Simulation summary

According to r2SCAN, interstitial C at the (211) twin boundary in θ-CuAl2 (solute at its minimum-energy site, area per solute 0.74 nm²) has a shortest C-Al distance from the solute of 2.07 Å, a Bader charge of the C solute of -3.32 e and a Voronoi volume of the C solute of 9.7 Å³. At the r2SCAN level, interstitial C at the Σ5 (310)[001] symmetric tilt grain boundary in L12 Al3Sc (most stable site, one solute atom per 1.06 nm²) shows a shortest C-Al distance from the solute of 2.04 Å, a shortest C-Sc distance from the solute of 2.21 Å and a Voronoi volume of the C solute of 10.1 Å³.